Within transition-state theory on optB88-vdW//r²SCAN+rVV10 (no better than guessing on published processes), the initial uptake of bis(ethylcyclopentadienyl)ruthenium after the inhibitor diethyl sulfide (100 Pa; a full layer wherever it stays) on bare Ru(0001) against SiOCH (modelled by methylated amorphous SiO2 with 2.8 Si-CH3 and 1.4 OH per nm²) (at 10 Pa precursor) (remark: r2SCAN+rVV10 missed its lab check on sticking probabilities; first steps on ideal surfaces, not a film's selectivity; one patch of a glass that a learned potential made; the limits are for a further step that takes 1 s or no time; the slab may have a lower form; this approach missed its lab check on selectivity; uptake on Ru(0001) is rough; uptake on SiOCH may be too high) is found to have a lower bound on log10 of the ratio of uptake rates, Ru(0001) to SiOCH, at 150 °C of 6.0 and a log10(uptake rate on Ru(0001) / uptake rate on SiOCH) at 150 °C, upper limit of 9.7.